First-principles data

Crystal, Symmetry, System, Theory, Remark, Result
zinc blende Si0.5Ge0.5, -, "C atom occupying a Si lattice site next to a Si vacancy, an ordered alloy, charge -1, spin 1/2, about Cs symmetry, nucleus: C with 4 Ge at 2.07 to 2.09 Å, part of the defect, 4.51 Å from the atom with the most spin", PBEsol on HSE06 geometries, the ground state is unsure; may be spin-contaminated, net spin on the atom (in its Voronoi cell) -0.001 electrons
the gas-phase reaction Ti(OEt)4 + SiH4 → TiH(OEt)3 + SiH3(OEt), -, -, ωB97M(2)//PBE0-D3(BJ), not checked against measurements, reaction enthalpy at 298 K 64.1 kJ/mol
"TiN(100) (bare) vs. a-Si3N4 (NH2: 4.3 nm⁻², NH: 4.3 nm⁻²)", -, "initial uptake of (benzene)(1,3-cyclohexadiene)ruthenium after the inhibitor butanethiol (100 Pa; a full layer wherever it stays), precursor at 10 Pa", transition-state theory on r2SCAN+rVV10 (no better than guessing on published processes), "this method missed its lab check on sticking probabilities; first steps on ideal surfaces, not a film's selectivity; one patch of a glass that a learned potential made; the limits are for a further step that takes 1 s or no time; the slab has a lower form; this approach missed its lab check on selectivity; uptake on Si3N4 may be too low; uptake on TiN(100) may be too low", lower limit of log10 of the uptake rate on TiN(100) over that on Si3N4 (150 °C) -51.7; lower limit of log10 of the uptake rate on TiN(100) over that on Si3N4 (250 °C) -41.9; lower limit of log10 of the uptake rate on TiN(100) over that on Si3N4 (350 °C) -35.2; upper limit of log10 of the uptake rate on TiN(100) over that on Si3N4 (150 °C) -47.1; upper limit of log10 of the uptake rate on TiN(100) over that on Si3N4 (250 °C) -35.4; upper limit of log10 of the uptake rate on TiN(100) over that on Si3N4 (350 °C) -27.6
wurtzite GaN, P63mc, "interstitial H, charge 0, spin 1/2, about C3v symmetry, nucleus: Ga with 4 N at 1.95 Å, 3.97 Å from the atom with the most spin, mean of 3 alike", PBEsol on HSE06 geometries, "this charge is never the stable one; rough, as it's sensitive to the k-mesh; the isotropic part lacks core polarization", isotropic ⁶⁹Ga hyperfine coupling a 15.0 MHz; axial ⁶⁹Ga hyperfine coupling b (A∥ = a + 2b) 1.16 MHz
a-Si3N4 with 4.3 NH2/nm² and 4.3 NH/nm², -, "reaction N-H* + Ru(EtCp)2 → N-Ru(EtCp)* + EtCpH (Ru(EtCp)2 = bis(ethylcyclopentadienyl)ruthenium) at a full inhibitor layer of acetic acid (bound by AcOH + NH2* → C2H3O2* + NH3; 4.3 per nm²), less one molecule per cell,, 1.16 nm² cell, gas at 10 Pa", transition-state theory on HSE06-D3(BJ)//r2SCAN+rVV10, not checked against measurements; a spectator ligand has slipped on or left its metal; an unconfirmed saddle; its edge-sharing tetrahedra may be unusually reactive; one patch of a glass that a learned potential made; the separated products may be too high; the slab has a lower form; with estimated vibrations, "log10 of the net rate per site in s⁻¹, ignoring competing reactions (150 °C) -30.5; log10 of the net rate per site in s⁻¹, ignoring competing reactions (250 °C) -24.9; log10 of the net rate per site in s⁻¹, ignoring competing reactions (350 °C) -21.2"
O⁻ production by DEA to gas-phase RuO2Cl2 with RuOCl2 as the neutral fragment, -, -, CCSD(T)//ωB97X-D3(BJ), not checked against measurements; some of this molecule's thresholds have a large triples correction; a ground state's spin is unsure; spin-contaminated, thermochemical threshold energy at 0 K 2.53 eV
perovskite BaTiO3 supercell of 8 formula units with 1 Ti replaced by Y and another 1 by Ta, -, "lowest arrangement found, stress-free, space group Cm, pseudocubic axes a ≤ b ≤ c", GGA-PBEsol, not checked against measurements; includes local shifts around the defects, mean polar displacement of Ti along a 0.090 Å; mean polar displacement of Ti along b 0.090 Å; mean polar displacement of Ti along c 0.194 Å
wurtzite-type Al0.75Sc0.25N(0001) capacitor with Ta-terminated TaN(111) electrodes at zero bias, -, "8 cation planes thick, ordered alloy with zigzag chains of the rarer cation, rock-salt TaN strained to fit the film, abrupt single-domain model", PBEsol on r2SCAN+rVV10 geometries, the same calculation in HSE06 missed its lab check; an electrode reconstructed, electron barrier (interface that the polarization points away from) 1.22 eV; electron barrier (interface that the polarization points toward) 1.42 eV; hole barrier (interface that the polarization points away from) 2.36 eV; hole barrier (interface that the polarization points toward) 2.16 eV
C on Si's site near the interface of nitrided SiO2 on 4H-SiC(11-20), -, "3.7 Å into the 4H-SiC from interface 2, at a site bonded to 4 C", HSE, one site in one model, "net spin moment (charge state +1) 1 μB; length of the C atom's shortest bond, to C (charge state +1) 1.509 Å; intrinsic atomic orbital (IAO) charge of the C atom (charge state +1) 0.19 e; largest Hirshfeld spin of one atom, on C (charge state +1) 0.57 μB"
isolated neutral C–W diatomic system, -, "lowest electronic state found, positive if the W end is positive", scalar-relativistic r2SCAN, -, dipole moment (0.5 Å apart) 0.86 D; dipole moment (0.6 Å apart) -1.00 D; dipole moment (0.7 Å apart) -0.43 D; dipole moment (0.8 Å apart) 1.13 D; dipole moment (0.9 Å apart) -1.17 D; dipole moment (1 Å apart) 1.33 D
isolated neutral Li–Se diatomic system, -, "lowest electronic state found, positive if the Se end is positive", scalar-relativistic r2SCAN, -, dipole moment (0.35 Å apart) 3.87 D; dipole moment (0.4 Å apart) 3.93 D; dipole moment (0.45 Å apart) 3.45 D; dipole moment (0.5 Å apart) 2.68 D; dipole moment (0.6 Å apart) 1.82 D; dipole moment (0.7 Å apart) 1.50 D
a-ZrO2, -, "reaction Zr-O + H2O → Zr-OH + H-O of one molecule with one Zr-O bond, at one 2.05 Å bond picked as typical, with the attacked Zr bonded to 6 O, and the leaving O to 3 Zr at angles of 99° and 125° to the bond", transition-state theory on r2SCAN+rVV10, not checked against measurements; a learned potential made the glass; other bonds change too; may be several orders of magnitude too high; the search is unsure in glasses with a metal; the attacked bond doesn't fully break; no tunnelling or back reaction, "log10 of the rate per bond in s⁻¹ (in equilibrium with the gas at 1 bar, 25 °C) -25.7"
reaction Mo(C6H6)* → Mo* + C6H6* on Mo/N-terminated β-Mo2N(001), -, -, RPBE//rev-vdW-DF2, DFT didn't follow the whole path, activation barrier from the adsorbed reactant 1.17 eV
single-layer MoS2 sheet with 5.7 sulfur atoms removed per square nanometer and 2 O put in place of each, -, "removal of one surface atom as MoO3(g), 1.40 nm² cell", r2SCAN+rVV10, "not checked against measurements; a rebuilt layer, which a real surface needn't reach; an upper bound", "removal energy (at the easiest site found, with any ligands taken from the surface) 6.53 eV"
isolated neutral I–Hg diatomic system, -, "lowest electronic state found, relative to the separate atoms", scalar-relativistic Hartree-Fock, not checked against measurements, interaction energy (0.4 Å apart) 9026.0 eV; interaction energy (0.45 Å apart) 6330.1 eV; interaction energy (0.5 Å apart) 4600.8 eV; interaction energy (0.6 Å apart) 2596.3 eV; interaction energy (0.7 Å apart) 1515.2 eV; interaction energy (0.8 Å apart) 919.5 eV
T-phase (P42/nmc) HfO2 (001) film with 6 layers of metal ions and vacuum on both sides, -, "indexed on a 3.6 × 3.6 × 5.2 Å cell, at +3% biaxial strain, bare, held to its symmetry", r2SCAN+rVV10, not checked against measurements; keeps its phase only while its symmetry is held, mean bond length of O bound to 2 cations (at the surface) 2.04 Å; mean Bader charge of O bound to 2 cations (at the surface) -1.27 e; mean bond length of O bound to 4 cations (at the surface) 2.27 Å; mean Bader charge of O bound to 4 cations (at the surface) -1.34 e